Simulation summary

La2RhAl4Ge2 in I4/mmm
functional: DFT (r2SCAN)
V/N: 20.9 Å³ per atom

ScPdSi, (11-20)-oriented film, film thickness ~11 Å, plane indexed on the ordered lattice, Ni replacing the outermost Pd atoms
functional: DFT-PBEsol
electron work function: 4.18 eV

GaAl2BAs4 in R3m, neutral Al vacancy (V_Al) (site 1 of 2), relative to the pure elements, supercell of 32 atoms
functional: DFT (r2SCAN)
remark: doubtful
defect formation enthalpy ΔHf: 3.68 eV

La2Zn3Ag5 in C2
functional: DFT-PBEsol
V/N: 20.7 Å³ per atom

Mg2Cd2Zn4Te5Se3 in Pm
functional: DFT (r2SCAN)
formation enthalpy: -0.76 eV/atom

Cd5S2Se2Te in Cm
functional: DFT (r2SCAN)
a-axis lattice constant: 22.51 Å
b-axis lattice constant: 4.324 Å
c lattice constant: 6.085 Å

Ti4V9 in R-3m, neutral vanadium vacancy (Vac_V) (14-fold site), 52 atoms/cell
functional: DFT (r2SCAN)
remark: doubtful: a label or description may not fit the structure that was computed
average outward relaxation of the first-neighbor shell around the defect: -0.464 Å

PdAuBi6 in R-3
functional: r2SCAN+SOC
V/N: 29.2 Å³ per atom